Simulation summary

Task: estimate the r²SCAN result for N on O's site in amorphous Ga-Zn oxide (Ga:Zn = 1:5) (at an O site originally bonded to Ga at 1.80 Å, Zn at 1.89 Å, Zn at 1.98 Å) (remark: a learned potential made the glass; not checked against measurements, and a related check on crystals missed; one site in one model).
Answer: (+/−) transition level above the valence band 0.70 eV

Task: estimate the r2SCAN+rVV10 result for the reaction BH3(g) + Cl* → BH2* + HCl(g) (exchange with a surface group; the two bonds swap partners) at a surface Si atom on Cl/Si(110) (1.25 nm² cell) (remark: includes the strain of a crowded layer).
Answer: bond distance of the new B-Si bond in the product state 2.04 Å

Q: What does r2SCAN+rVV10 give for the etch step (*N)SiF3 + HF(g) + NH3(g) → *NH + NH3(g) + SiF4(g) (HF breaking the last Si-N back bond, with NH3 as the proton's relay; once the site has reacted with 2 HF; the site also has a dative bond to *NH2) on amorphous Si3N4 with 4.3 NH2 and 4.3 NH per nm² (at the Si that starts bonded to F at 1.61, F at 1.61, F at 1.63, N at 1.73 and N at 2.15 Å, whose 1.73 Å bond breaks, 1.16 nm² cell) (remark: one patch of a glass that a learned potential made; one site of one small amorphous model; the surface is metastable, as it has a lower form)?
A: The E_HOMO (slab, before reaction, vs. vacuum) is -4.94 eV and the energy of the lowest unoccupied state of the initial slab, referenced to vacuum is -0.98 eV.

Q: What does HSE06 on r2SCAN+rVV10 geometries give for a vacuum-separated ZrO2 (010) slab containing 6 cation layers and constructed from the monoclinic structure (space group P21/c) (with 2 HF taken up on each face per 27 Å² cell) (remark: not checked against measurements; sensitive to the arrangement of H)?
A: The absolute vacuum-level difference between the two surfaces is 0.00 eV and the Δ(E_vac − E_VBM) relative to the bare film (bulk VBM, mean of the two faces) is -0.45 eV.

Task: estimate the r²SCAN result for an In atom (neighbours O at 2.01, 2.03, 2.07 and 2.10 Å; nearest metal Ga at 3.30 Å; 4.75 Å from the defect) at an O vacancy holding one H (charge 0; as H on metal; the missing O was bonded to 2 In and 1 Ga; nearest metals Ga at 1.7 Å, In at 2.7 Å, Zn at 3.3 Å, Ga at 3.3 Å and In at 3.4 Å) in low-density non-crystalline InGaZnO4 (mass density 4.75 g/cm³) (remark: not checked against measurements; a learned potential made the glass; this method's Ga and In couplings were 30 to 70% too small in two measured radicals; the isotropic part lacks core polarization).
Answer: Fermi contact term for ¹¹⁵In 62.4 MHz, principal hyperfine parameter A_ii of ¹¹⁵In (smallest in magnitude) 61.5 MHz, intermediate-magnitude principal value of the ¹¹⁵In hyperfine tensor 62.0 MHz and principal ¹¹⁵In hyperfine coupling constant of greatest magnitude 63.6 MHz

Task: estimate the LAK on r2SCAN geometries result for Ge (Fd-3m) doped with 1.56 at.% substitutional Sn (6.8×10²⁰ cm⁻³) (periodic array of neutral dopants, at the undoped r2SCAN lattice, no spin-orbit coupling, conduction band edge taken at L) (remark: not checked against measurements).
Answer: conduction electron group velocity as a fraction of the undoped band's at the filling level for one electron per dopant atom, corrected for folding by the dopant superlattice 1, spectral weight of the unfolded conduction band at the level corresponding to one electron per dopant 97 %, Sn contribution to the conduction band at the energy reached by filling it with one electron per dopant 0.8 % and contribution of the replaced host atom to the conduction band before doping, at the Fermi level for one electron per dopant 1.6 %

Q: What does B2GP-PLYP-D3(BJ)//ωB97X-D3(BJ) give for the appearance of Cl⁺ from gaseous HfH3Cl under electron impact (co-products: HfH3 + 2 e⁻) (remark: not checked against measurements)?
A: The E_th (thermochemical, 0 K) is 18.52 eV.

Q: What does TASK on r2SCAN geometries give for Si (Fd-3m) doped with 1.56 at.% substitutional Bi (7.7×10²⁰ cm⁻³) (periodic array of neutral dopants, at the undoped r2SCAN lattice, no spin-orbit coupling) (remark: not checked against measurements)?
A: The fraction of spectral weight remaining in the unfolded band at the Fermi surface (FS) is 65 %, the relative Bi weight in the band's Fermi-surface states is 8.4 % and the host band weight on the substitution site before doping (at the Fermi surface) is 1.6 %.

Q: What does r2SCAN+rVV10 give for the band of the rock of CH3 bonded to Si (the highest in wavenumber of 3 such; 3 modes per cell) at the reacting site after the step O-H* + SiMe3(NMe2) → O-SiMe3* + HNMe2 on hydroxylated bixbyite In2O3(111), with 3.4 bridging OH per nm² (1.8 nm² cell) (remark: such values missed their lab check in r2SCAN+rVV10; noisy force constants; the product may have lower forms)?
A: The intensity-weighted ⟨ν̃_harm⟩ is 848 1/cm and the harmonic frequency ω of the deuterated analog (D for H) is 728 1/cm.

Task: estimate the r2SCAN on r2SCAN+rVV10 geometries result for a vacuum-separated ZrO2 (-111) slab containing 6 cation layers and constructed from the monoclinic structure (space group P21/c) (bare, doped with 1 Al for Zr and 1 interstitial H per 44 Å² cell, dopants in the outermost cation layer) (remark: not checked against measurements).
Answer: energy of solution of aluminum from corundum and H2O, forming monoclinic ZrO2 -0.105 eV per Al and vacuum-level step change ΔΔE_vac (doped minus undoped, dopant side minus opposite side) -0.21 eV

Q: What does B2GP-PLYP-D3(BJ)//ωB97X-D3(BJ) give for gaseous AlEt2Cl (name: chlorodiethylaluminium) (remark: not checked against measurements)?
A: The EA_ad is 0.37 eV and the vertical photodetachment energy of the anion is 1.29 eV.

Task: estimate the rev-vdW-DF2 result for an ordered monolayer of the phosphonic acid C6H7O3P (R-PO(OH)2 → RPO3H* + ½ H2, R = phenyl) on Au(111) (clean surface) (3.92 molecules per nm², 2 per cell) (remark: this kind of calculation missed its lab check; such tilts were far too large; without the herringbone reconstruction).
Answer: mean polar angle of the tail axes w.r.t. the surface normal 14 deg

Task: estimate the PBE0-D3(BJ) result for the gas-phase reaction ZrH4 + NH3 → ZrH3(NH2) + H2 (remark: not checked against measurements; the reactants first form a complex; the barrier from the reactants' complex may be much higher).
Answer: single-step enthalpy barrier at 298 K from separated reactants -38.5 kJ mol⁻¹ and activation entropy at 298 K and 1 bar for a single step, relative to separated reactants -120 J/(mol K)

Q: What does PBEsol on rescaled r2SCAN geometries give for the Ti–Ti solute pair (both atoms on Ir lattice sites) in Ir (Fm-3m) (108-site supercell) (remark: the same calculation in r2SCAN missed its lab check on indium's pairs in Cu and Ag; the interaction reaches far, so further shells and periodic images may matter)?
A: The binding energy E_b in the most energetically favorable arrangement identified (positive values indicate attraction) is -0.065 eV.

Task: estimate the r²SCAN result for P_O in monoclinic HfO2 (P21/c) (charge -1, on the O site with 3 Hf at 2.04 to 2.14 Å, atom: O with 3 Hf at 2.07 to 2.16 Å and 1 O at 2.67 Å, 2.7 Å from the defect).
Answer: ground-state q_Bader(O) -1.30 e and Δq_Bader(O) relative to the pristine bulk -0.01 e

Task: estimate the r2SCAN ΔSCF on HSE06 geometries result for an O atom (bonded to 3 Al at 1.78 to 1.93 Å; 3.0 Å from the defect's centre; 5.3 Å into the amorphous Al2O3 from the interface at the Ga face (0001) of Al0.25Ga0.75N) at an O vacancy (charge +1; spin moment 1 μB; 4.8 Å into the amorphous Al2O3 from the interface at the Ga face (0001) of Al0.25Ga0.75N) in a stack of Al2O3 on (0001) Al0.25Ga0.75N (remark: atoms' shifts narrowly missed their lab check; one small model of the interface; the glass has partly ordered; the mean of any spin-split line; atoms move off their sites).
Answer: O 1s chemical shift from the average binding energy in the bulk-like region of the amorphous Al2O3 in the absence of the defect 0.60 eV

Task: estimate the optB88-vdW on rev-vdW-DF2 geometries result for an ordered monolayer of the thiol C2H6S (R-SH → RS* + ½ H2, R = ethyl) on bare Mo(110) (4.77 molecules per nm², 1 per cell) (remark: not checked against measurements).
Answer: grafting energy per molecule from the vapour onto the ungrafted surface (favourable when negative) -2.53 eV

Q: What does r2SCAN+rVV10 give for the reaction Ru(EtCp)2 → C14H17Ru* + H* (by C-H scission; Ru(EtCp)2 = bis(ethylcyclopentadienyl)ruthenium) at a full inhibitor layer of acetic acid (bound by AcOH + OH* → C2H3O2* + H2O; 5.6 per nm²) on Cu2O(100) with 5.6 bridging OH per nm² (a model of copper's native oxide) (1.43 nm² cell) (remark: other bonds change too)?
A: The net Bader charge of the reacting O atom at the TS is -1.10 e, the net Bader charge of the reacting Cu atom at the TS is 1.00 e, the net Bader charge of the reacting C atom at the TS is -0.26 e and the net Bader charge of the reacting H atom at the TS is 0.43 e.

Q: What does rev-vdW-DF2 give for TiBr4 on the bare CoSi2(111) surface, terminated by a complete Si-Co-Si trilayer (coverage 0.91 per nm², reacted: split into TiBr3 (on Co and Si) and Br (on Co and Si), 1 Br-Ti bond opened) (remark: not checked against measurements; other products may be lower)?
A: The reactive adsorption energy E_ads vs. gas-phase adsorbate (more negative = stronger binding) is -1.44 eV.

Q: What does PBEsol ΔSCF on r2SCAN+rVV10 geometries give for a surface Ru atom (bonded to 6 Al and 4 Ru, and to Al of the adsorbate; level with the adsorbate-free surface's top heavy atom) beside intact adsorbed AlHMe2 on clean RuAl(110) surface (coverage 1.00 per nm²) (remark: its lab check passed, but had no case like this; partly dissociated, with a bond stretched by over 18%; at best metastable, as a reacted form is lower)?
A: The Ru 3d5/2 binding energy shift relative to the substrate peak is -0.12 eV.

Q: What does PBEsol give for an isolated Pt adatom at a close-packed step edge of Cu(100) (remark: the same calculation in r2SCAN+rVV10 missed its lab check on barriers)?
A: The upper-terrace diffusion barrier (hopping) is 1.026 eV, the activation energy for adatom hopping along the foot of the step is 0.513 eV, the downhill hopping barrier across the step, from the upper edge is 1.585 eV, the ES barrier for descent by hopping, E_saddle(step) − E_saddle(terrace) is 0.544 eV, the energy barrier for an adatom at the upper step edge to descend by exchange with a step-edge atom is 0.591 eV and the additional step-edge barrier for exchange descent, taken as descent saddle energy minus terrace saddle energy is -0.450 eV.

Q: What does ωB97M-V//ωB97X-D3(BJ) give for the gas-phase dissociation AlMe3(NCMe)⁻ → AlMe3⁻ + MeCN (NCMe: acetonitrile) (remark: not checked against measurements)?
A: The dissociation energy D_0 is 1.33 eV.

Q: What does PBEsol (partly with r2SCAN force constants) + T-matrix and Boltzmann transport give for B_Mg in B1 MgO (neutral, 1 unpaired electron, B relaxed off the site, 1e20 defects/cm³) (remark: the same calculation in r2SCAN missed its lab check; leaves out scattering by the defect's spin or reorientation)?
A: The loss of lattice thermal conductivity (LTC) at 300 K is 27 % and the 300 K thermal resistivity rise due to defects is 6.8 m K/kW.

Q: What does B2GP-PLYP-D3(BJ)//ωB97X-D3(BJ) give for the gas-phase dissociative electron attachment e⁻ + HfCl2(NEt2) → HfCl(NEt2)⁻ + Cl (remark: not checked against measurements)?
A: The E_th (thermochemical, 0 K) is 4.68 eV.

Task: estimate the CCSD(T)//PBE0-D3(BJ) result for the gas-phase reaction Al(C2H5)2Br → Al(C2H5)2 + Br (remark: not checked against measurements).
Answer: enthalpy change for the reaction at 298 K 445.4 kJ mol⁻¹

Task: estimate the LDA result for tetragonal (P42/nmc) Hf0.5Zr0.5O2 with La on 6.25% of the cation sites and compensating vacancies on 1.56% of the O sites (clamped to the polar phase's (111) plane at +1% biaxial strain, in its own lowest orientation, one quasi-random Hf15Zr15La2O63 cell) (remark: not checked against measurements; the tetragonal cell is distorted, and is tetragonal only on average).
Answer: calculated E_g (counting any defect levels) 3.93 eV

Task: estimate the RPBE result for diffusion of the Ni self-interstitial along the Σ7 (321)[-111] symmetric tilt grain boundary in CsCl-type NiAl (remark: not checked against measurements; may depend on the cell's width).
Answer: migration barrier along [1-45] 1.29 eV, lowest-direction migration energy relative to bulk 0.32 eV and migration barrier in the easiest direction minus the bulk's, plus the segregation energy -2.64 eV

Q: What does PBEsol ΔSCF on r2SCAN+rVV10 geometries give for a surface O atom (bonded to Si, and to Hf of the adsorbate; 0.4 Å below the adsorbate-free surface's top heavy atom) beside the adsorbed product of the step O-Hf(NEtMe)2(OH)* + H2O → O-Hf(NEtMe)(OH)2* + HNEtMe (earlier: Hf(NEtMe)4 binds at O-H and loses NEtMe as HNEtMe, then H2O replaces the grafted group's NEtMe with OH, releasing HNEtMe) on α-cristobalite SiO2(101) with 4.9 single silanols per nm² (coverage 0.61 per nm²) (remark: its lab check passed, but had no case like this; the product may have lower forms)?
A: The O 1s binding energy (referenced to the vacuum level of the adsorbate-free surface, calibrated to one measured line) is 536.96 eV and the O 1s binding energy shift relative to the substrate peak is -0.98 eV.

Q: What does r2SCAN+rVV10 with HSE06 band edges give for Bi_Te in 2H-MoTe2 (P63/mmc) (in the growth that favours it most, with chemical potentials relative to the elements of -0.14 eV for Bi and -0.35 eV for Te) (remark: not checked against measurements)?
A: The charge-state -1 formation energy (E_F at the VB maximum) is 1.67 eV and the formation energy (E_F = E_g/2) is 1.07 eV.

Q: What does scalar-relativistic MP2 give for the krypton–lutetium neutral-atom pair in isolation (lowest electronic state found, head-on collision, by centre-of-mass energy) (remark: not checked against measurements)?
A: The r_min(E = 1 eV) is 2.552 Å, the r_min(E = 3 eV) is 2.160 Å, the r_min(E = 10 eV) is 1.812 Å, the r_min(E = 30 eV) is 1.500 Å, the r_min(E = 100 eV) is 1.183 Å and the r_min(E = 300 eV) is 0.922 Å.

Task: estimate the CCSD(T)//ωB97X-D3(BJ) result for the gas-phase dissociative ionization e⁻ + ZrCp(OH) → Zr(OH)⁺ + Cp + 2 e⁻ (remark: not checked against measurements).
Answer: E_th (thermochemical, 0 K) 10.89 eV

Task: estimate the ωB97M-V/SMD//B3LYP-D4 result for aqueous-phase scission of the silicon–oxygen bond in Si(OH)3-OSi(OH)3 (a molecular model for SiO2) by the HF2⁻ ion (no further explicit waters, etchant at 1 mol/L, associative path) (remark: this method missed its lab check; with so few waters the separated reactants lie too high, so the etchant seems too reactive).
Answer: gas-phase electronic component of the free-energy barrier at 25 °C 86.7 kJ mol⁻¹, continuum solvation contribution to the Gibbs energy of activation at 25 °C -43.1 kJ mol⁻¹, zero-point correction to the Gibbs free energy barrier at 25 °C -0.6 kJ mol⁻¹, thermal enthalpy term ΔH‡_therm of the Gibbs energy of activation at 25 °C -0.9 kJ mol⁻¹ and ΔG‡ − ΔH‡ at 25 °C (entropic term, −TΔS‡) 1.8 kJ mol⁻¹